DFT results

crystal  space group  case  functional  remark  result  measured
trigonal LaPtBr  P-3m1  -  rev-vdW-DF2  -  volume 30 Å^3/atom  -
NiB  Cmcm  +2.25% shear strain between [100] and [010]  DFT (LDA)  -  calculated E_gap 0.0 eV  unstrained NiB (Cmcm): band gap = 0 eV (metallic, no gap)
Cu4Si  I4/m  +2.25% uniaxial strain along [001], other dimensions held  hybrid DFT (HSE06)  without LO-TO splitting  highest optical phonon frequency at Γ 256 1/cm  -
tetragonal WNbCu3Al3  P4mm  -  DFT (r2SCAN)  -  density of states N(E) averaged over approximately EF ± 0.2 eV 0.591 states/eV per atom  -
rhombohedral Bi3AsSe6  R3m  +2% equibiaxial strain in (0001)  rVV10  -  strain energy Es 5.548 meV per atom; mean biaxial stress (tension positive) 1.535 GPa  -
monoclinic TiMo2SnS8  P2/m  -  HSE06+D3(BJ)  -  calculated E_gap 0.0 eV  -
trigonal HfTaNb  P3m1  -  DFT (r2SCAN)  -  basal-plane ρλ 9.856 10⁻¹⁶ Ω m²; ρ0λ along c 5.944 10⁻¹⁶ Ω m²  -
tetragonal ZrZn2Ga  I4/mmm  in the ZrAu2Ga lattice  DFT (r2SCAN)  -  calculated E_gap 0.0 eV  -
hexagonal MoNb4N5  P-6m2  -  hybrid DFT (HSE06)  -  compression modulus 360 GPa  -
hexagonal MoNiSn  P63/mmc  in the NbNiSn lattice  DFT (LDA)  -  magnetization M 0.0 Bohr magnetons per atom  -
Sr4SbTe2Cl  I4/mmm  -2.4% biaxial strain in the (100) plane  DFT (r2SCAN)  doubtful  orientationally averaged electronic relative permittivity εr,∞ 5.741; zero-frequency electronic refractive index (directional average) 2.396  -
HfSeTe  P3m1  at 6 GPa  DFT (LDA)  -  volume 23 Å^3/atom  -
BaPdCuGa  R3m  +3% biaxial strain in the (0001) plane, other dimensions held  PET-OMAD-S (machine-learned potential)  -  strain energy Es 18.40 meV per atom; mean biaxial stress (tension positive) 4.171 GPa  -
monoclinic LaS2  C2/m  in the LaSe2 lattice  DFT (r2SCAN)  without LO-TO splitting  highest optical phonon frequency at Γ 428 1/cm  -
orthorhombic ordered Mg0.2Hg0.4Zn0.4S  Imm2  -  hybrid DFT (HSE06)  without LO-TO splitting  highest optical phonon frequency at Γ 381 1/cm  -
GaAl3P3As  Pmm2  -  DFT-PBEsol  without LO-TO splitting  highest optical phonon frequency at Γ 453 1/cm  -